Computed values

crystal	system	method	remark	net spin on all the La atoms [electrons]	net spin on all the O atoms [electrons]	net spin on all the Si atoms [electrons]
hexagonal La2O3	substitutional Si impurity at the La site (SiLa), Q = 0, S = 1/2, point group ~Cs	r²SCAN on HSE06 geometries	this charge is never the stable one; probably depends on the cell's size	0.56	0.43	0.00